Within HSE, BaGe3O4 (P-62c, No. 190) (temperature: 300) is found to have a largest principal value of the lattice thermal conductivity tensor at room temperature (HSE06, phonon BTE) of 12.34 W m⁻¹ K⁻¹, a direction-averaged LTC in the isotopically pure limit at room temperature (phonon BTE at the HSE06 level) of 5.79 W m⁻¹ K⁻¹, a relative contribution of four-phonon processes to the scattering of heat-carrying modes at room temperature, from the Boltzmann transport equation with HSE06 of 5.5 %, a phonon MFP at 50% of cumulative κL at room temperature from the HSE06 Boltzmann transport equation of 58.9 nm, a κph(300 K) along a from HSE06 Boltzmann transport calculations of 2.44 W m⁻¹ K⁻¹ and a BTE-calculated LTC along the b axis at room temperature using HSE06 of 2.44 W m⁻¹ K⁻¹.
Within r2SCAN+U, LiMnO4Sn (Imma, No. 74) is found to have a theoretical direct band gap of 1.61 eV and a theoretical E_gap with SO coupling of 1.46 eV.
Within r2SCAN, from the optical spectrum, BaBiLa (I4/mmm, No. 139) is found to have an intraband plasma frequency of 2.50 eV.
Within Eliashberg theory (on r2SCAN's linear response, with PBEsol's spin-orbit correction), Sn2Te3 (P-3m1, No. 164) is found to have a Sommerfeld constant from r2SCAN with any spin-orbit coupling correction included of 9.37 mJ/(mol K²), an anisotropic Eliashberg Tc with the r2SCAN functional (incl. SOC correction, if any) of 2.3 K, a λe-ph of 0.72, a r2SCAN-based isotropic Migdal–Eliashberg critical temperature corrected for spin-orbit interaction where applicable of 2.2 K, a superconducting gap variation across the Fermi surface (r2SCAN, SOC-corrected where applicable) of 46 % and a clean-limit London penetration depth (r2SCAN, with any spin-orbit correction) of 74 nm.
Within r2SCAN+U, Cu4O9P2 (Pnma, No. 62) (remark: the magnetic order is undecided) is found to have a total magnetic moment per atom of 0.07 μB per atom.
Bi2CoZr6 (P-62m, No. 189) was studied in Eliashberg theory (on r2SCAN's linear response, with PBEsol's spin-orbit correction), where its Sommerfeld constant from r2SCAN with any spin-orbit coupling correction included equals 20.97 mJ/(mol K²), its anisotropic Eliashberg Tc with the r2SCAN functional (incl. SOC correction, if any) equals 1.4 K, its λe-ph equals 0.53, its isotropic Eliashberg Tc equals 1.2 K, its clean-limit London penetration depth (r2SCAN, with any spin-orbit correction) equals 79 nm and its ξ0 (clean limit) equals 253.4 nm.
Within r²SCAN, Hf3Sc (P63/mmc, No. 194) is found to have a twice the first moment of the Eliashberg function α²F(ω) in r2SCAN of 82 meV² and an ωln of 13.1 meV.
Within r²SCAN, O4PtRb3 (I4/mmm, No. 139) (remark: without LO-TO splitting) is found to have an ω_max(Γ) of 695 cm⁻¹.
Within r²SCAN, Li8S6Ti (P63cm, No. 185) is found to have a κL along a at room temperature (BTE, r2SCAN) of 3.89 W m⁻¹ K⁻¹, a lattice thermal cond. κ_latt ∥ b (T = 300 K, r2SCAN, Boltzmann eq.) of 3.89 W m⁻¹ K⁻¹, a κph ∥ c (300 K, BTE, r2SCAN) of 3.33 W m⁻¹ K⁻¹, a phonon MFP at 50% of cumulative κL at room temperature from the Boltzmann transport equation with r2SCAN of 46.4 nm, a lattice contribution to the thermal conductivity at room temperature (directional average, single isotope per element, r2SCAN + BTE) of 3.78 W m⁻¹ K⁻¹ and a proportion of heat-carrying phonon scattering due to four-phonon interactions in an r2SCAN BTE calculation at room temperature of 6.9 %.
Within r²SCAN, Gd2O5Zr (C2/c, No. 15) is found to have a volume per atom of 14.1 A^3/atom.
Within r²SCAN, Fe5Co6Al (Immm) is found to have a maximum local magnetic moment of 3.10 Bohr magnetons, a spontaneous magnetization of 2.10 T, a Fermi-level spin polarization magnitude of 47 % and an energy of the lowest non-ferromagnetic order relative to the ferromagnetic state of 194 meV per magnetic atom.
Within r²SCAN, MnGaSn (I4/mmm) is found to have a ρ of 7.13 g/cc, an energy relative to competing phases of 77 meV/atom, a cohesive energy of the solid of 3.19 eV per atom and a density of states at the Fermi level of 0.45 per eV per atom.
Hf7O16Zr (P1, No. 1) was studied in r²SCAN, where its volume per atom equals 11.2 A^3/atom.
Within r2SCANh, smirnite (Bi2O5Te) is found to have an E_form of -1.24 eV per atom.
Al2TiZn (P4/mmm, No. 123) was studied in r2SCAN+rVV10, where its volume per atom equals 14.9 A^3/atom.
Within r²SCAN, AlB8Ta3 (P6/mmm, No. 191) is found to have a total magnetic moment per atom of 0.00 μB per atom.